Within r²SCAN, PbCu3TeO7 (Pnma) is found to have an energy separation to the next valence band of the same spin of 0.00 eV. Within r²SCAN+U+rVV10, Bi3Mn4O12(NO3) (P312) is found to have an energy separation to the next valence band of the same spin of 0.44 eV. Within r²SCAN+U, orthorhombic Ce2 La1 O8 U1 (Pmmm, orthorhombic) is found to have an energy separation to the next valence band of the same spin of 1.19 eV. CoV2O6 (Amm2) was studied in r²SCAN+U, where its energy separation to the next valence band of the same spin equals 0.24 eV. KLiCuBr4 (P-1) was studied in r²SCAN+rVV10, where its energy separation to the next valence band of the same spin equals 0.00 eV. Within r²SCAN, BaAg2ZnF8 (P-1) is found to have an energy separation to the next valence band of the same spin of 0.11 eV. Within r²SCAN+U, monoclinic As4 Ca3 Ni3 O16 (P2₁/c, monoclinic) is found to have an energy separation to the next valence band of the same spin of 0.00 eV. double perovskite LiLa₂RuO₆ was studied in r²SCAN, where its energy separation to the next valence band of the same spin equals 0.06 eV. Cr2TeO6 (P42/mnm) was studied in r²SCAN+U, where its energy separation to the next valence band of the same spin equals 0.00 eV. Within r²SCAN, tetragonal F1 Gd1 Se1 (P4/nmm, tetragonal) is found to have an energy separation to the next valence band of the same spin of 0.00 eV. Within r²SCAN+U, SnMo(PO4)2 (C2/m) is found to have an energy separation to the next valence band of the same spin of 0.23 eV. Within r²SCAN, trigonal Ir1 O6 Pd1 Sr1 (P3̄1c, trigonal) is found to have an energy separation to the next valence band of the same spin of 0.15 eV. triclinic Cd1 Cl8 Co2 K1 (P1̄, triclinic) was studied in r²SCAN+U+rVV10, where its energy separation to the next valence band of the same spin equals 0.10 eV. Within r²SCAN+U, monoclinic Ba3 O9 Ti4 (C2, monoclinic) is found to have an energy separation to the next valence band of the same spin of 0.11 eV. Within r²SCAN+U, rhombohedral lanthanum chromite (R3̄c, rhombohedral) is found to have an energy separation to the next valence band of the same spin of 0.04 eV. monoclinic Li5 Se5 U1 (C2/m, monoclinic) was studied in r²SCAN, where its energy separation to the next valence band of the same spin equals 0.00 eV.